Computed values

Compound; Symmetry; Case; Functional; Remark; Formation energy per atom [eV atom⁻¹]
scandium bismuth selenide Sc₅Bi₄Se; No. 87; -; r2SCAN; -; -1.03
C₄H₉AsO₄S; No. 7; -; SevenNet-l3i5+D3(BJ) (machine-learned potential); doubtful: it relaxed to a cell whose proportions differ from the given one's by over 8%; -0.40
ordered TaSe₀.₇₅S₁.₂₅; No. 8; Cm order with 50% unlike pairs; r²SCAN+D3(BJ); -; -1.13
Pb₂CdSeO₆; No. 225; -; HSE06; -; -0.85
lithium cobalt oxide Li₄Co₇O₁₆; No. 4; -; HSE06; -; -1.22
ordered Ga₀.₆Al₀.₄P₀.₂Sb₀.₈; No. 160; -; HSE06; doubtful: it includes the strain energy of another functional's geometry; -0.26
AuPd2InSn4; P-3m1; -; r2SCAN; -; -0.28
barium niobium zirconium oxide Ba₃Nb₂ZrO₉; No. 164; -; r2SCAN; -; -3.32
Ti-Cu compound Ti₄Cu₃; No. 139; -; GAM; -; -0.04
magnesium lithium lead sulfide MgLi₂PbS₄; No. 121; -; MACE-MPA-0 (machine-learned potential); -; -0.89
Pd-Cu-Ag compound Pd₅CuAg₄; No. 123; -; r2SCAN; -; -0.07
Cu₂SbSn; No. 65; -; PET-OMat-S (machine-learned potential); doubtful: it relaxed to a cell whose proportions differ from the given one's by over 8%; 0.24